Calculated properties

We ran HSE06-D3(BJ)//r2SCAN+rVV10 on the etch step (*O)3SiF + HF(g) + NH3(g) → (*O)2SiF2 + *OH + NH3(g) (HF breaking the Si-O back bond, with NH3 as the proton's relay) on amorphous SiO2 surface with 4.1 fluorine atoms per square nanometer (fourfold-coordinated Si, initially 1.56 Å from F and 1.61/1.62/1.64 Å from its O neighbors, 1.64 Å bond dissociates, 1.45 nm² simulation cell) (remark: r2SCAN+rVV10 missed its lab check on barriers; one patch of a glass that a learned potential made; one site of one small amorphous model; the surface is metastable, as it has a lower form) and found that its activation barrier (from the adsorbed state) is 0.41 eV, its transition-state energy (relative to the separated reactants) is -0.81 eV, its reverse barrier (from the adsorbed products) is 1.22 eV and its overall barrier (largest rise from any state to a later one, desorption included) is 0.84 eV.
We ran r2SCAN+rVV10 on the reaction La-O + H2 → La-H + H-O of one molecule with one La-O bond in glassy La2Si2O7 (single representative site, r(La–O) = 2.43 Å, 8 O on the attacked La, 1 Si + 2 La on the leaving O, angles to the bond 108°/157°) (remark: barely checked against measurements; a learned potential made the glass; other bonds change too; probably about 0.2 eV too low, to judge by coupled cluster on molecules; the search is unsure in glasses with a metal; includes the molecule's move from another atom, where it may react more easily; the attacked bond doesn't fully break) and found that its activation barrier (from the molecule's lowest state beside the bond) is 1.50 eV.
We ran HSE06-D3(BJ)//r2SCAN+rVV10 with a ωB97M-V cluster correction on the etch step (*Si)CF3 → *SiF + CF2(g) (CF2 leaving; once the site has reacted with 2 F2; C in place of the reacting Si atom) on Si(100)-(2×1), with one F on each dimer atom (1.18 nm² cell) (remark: r2SCAN+rVV10 missed its lab check on barriers; a lower path may exist; other bonds change too; the saddle covers only part of the step) and found that its activation barrier (from an intermediate) is 1.58 eV.
When the etch step (*N)2(*NH)SiCl + H2O(g) → (*N)2SiCl(OH)···*NH2 (H2O adding across the Si-N back bond (to *NH)) on (0001) surface of β-Si3N4 terminated by Cl (6.0 nm⁻²) and NH (6.0 nm⁻²) (supercell cross-section 1.50 nm²) is calculated with RPBE//r2SCAN+rVV10 (remark: r2SCAN+rVV10 missed its lab check on barriers), the activation barrier (from the adsorbed state) is 2.21 eV and the transition-state energy (relative to the separated reactants) is 2.23 eV.
We ran r2SCAN+rVV10 on the etch step *Zn + *OH + HI(g) → *Zn-I + H2O(g) (HI turning OH into H2O) on hydroxylated wurtzite ZnO(10-10), with 3.0 terminal OH, 3.0 bridging OH and 3.0 H2O per nm² (supercell cross-section 1.34 nm²) (remark: not checked against measurements; no saddle was found; the barrier from the intact adsorbed state is unknown) and found that its activation barrier (from the start of the path) is 0.00 eV and its overall barrier (largest rise from any state to a later one, desorption included) is 0.15 eV.
When the reaction N-GaMe2* + N2H4 → N-GaMe(NHNH2)* + CH4 (co-reactant's ligand exchange; following N-H* + GaMe3 → N-GaMe2* + CH4; the grafted Ga is bonded to one N and one NH2 of the surface) on NH2/H-terminated GaN(10-10) (one NH2 per surface Ga, one H per surface N) (slab area 0.99 nm² per cell) is calculated with HSE06-D3(BJ)//r2SCAN+rVV10 (remark: r2SCAN+rVV10 missed its lab check on barriers), the activation barrier (from the adsorbed state) is 2.02 eV, the transition-state energy (relative to the separated reactants) is 1.39 eV, the reverse barrier (from the adsorbed products) is 2.32 eV and the overall barrier (largest rise from any state to a later one, desorption included) is 2.02 eV.
When the etch step *TiF2 + HF(g) → *TiF2-F + H (on 1 O) (HF splitting its H-F bond) on fluorinated anatase TiO2(101), with 5.2 terminal F and 5.2 bridging F per nm² (1.16 nm² cell) is calculated with r2SCAN+rVV10 (remark: not checked against measurements), the activation barrier (from the adsorbed state) is 1.07 eV, the transition-state energy (relative to the separated reactants) is 0.80 eV and the reverse barrier is 0.40 eV.
When the reaction Zn(C2H5)2(g) → ZnC2H5* + C2H5* (dissociative adsorption) at two atoms of one trimer (bare As and bare As) on clean (111)B surface of InAs with 2×2 reconstruction (periodic surface cell, 1.92 nm²) is calculated with rev-vdW-DF2//r2SCAN+rVV10 (remark: r2SCAN+rVV10 missed its lab check on barriers), the activation barrier (from the adsorbed state) is 0.79 eV, the transition-state energy (relative to the separated reactants) is 0.29 eV, the reverse barrier is 1.32 eV and the overall barrier (largest rise from any state to a later one) is 0.79 eV.
We ran ωB97M-V//r2SCAN+rVV10 on the ligand transfer Cl* + Zn(C2H5)2 → C2H5* + ZnCl(C2H5), which hands C2H5 to a top Mg atom (originally bonded to 5 Cl) on MgCl2(10-14) surface (1.56 nm^2 surface supercell) (remark: r2SCAN+rVV10 missed its lab check on barriers; a lower path may exist; the saddle may be that of another motion) and found that its activation barrier (from the adsorbed state) is 1.64 eV, its transition-state energy (relative to the separated reactants) is 0.90 eV and its reverse barrier (from the adsorbed products) is 0.42 eV.
When the reaction Te(C2H5)2(g) → TeC2H5* + C2H5* (dissociative adsorption; TeC2H5 goes to the In atom and C2H5 to the P atom) at two bonded surface atoms (bare In and bare P) on clean (110) surface of InP (slab area 1.47 nm² per cell) is calculated with rev-vdW-DF2//r2SCAN+rVV10 (remark: r2SCAN+rVV10 missed its lab check on barriers), the activation barrier (from the adsorbed state) is 1.79 eV, the transition-state energy (relative to the separated reactants) is 0.42 eV and the reverse barrier is 2.08 eV.
We ran r2SCAN+rVV10 on the ligand transfer O* + SOBr2 → O-SOBr* + Br*, which hands Br to a top Mo atom (originally bonded to 6 O) on clean α-MoO3(010) (1.29 nm^2 surface supercell) (remark: not checked against measurements; a higher saddle may lie on the way; a lower path may exist; the slab may be too thin) and found that its activation barrier (from the adsorbed state) is 1.63 eV, its transition-state energy (relative to the separated reactants) is 1.21 eV, its reverse barrier is 0.21 eV and its overall barrier (largest rise from any state to a later one) is 1.63 eV.
We ran rev-vdW-DF2//r2SCAN+rVV10 on the etch step (*Ge)2(*GeH)Ge(CH3) + HF(g) → (*Ge)2GeF(CH3) + *GeH2 (HF breaking the Ge-Ge dimer bond) on H/Ge(100)-(2×1) with H-Ge-Ge-H dimers (supercell cross-section 1.28 nm²) (remark: r2SCAN+rVV10 missed its lab check on barriers) and found that its activation barrier (from the adsorbed state) is 1.23 eV, its transition-state energy (relative to the separated reactants) is 1.04 eV and its reverse barrier is 1.34 eV.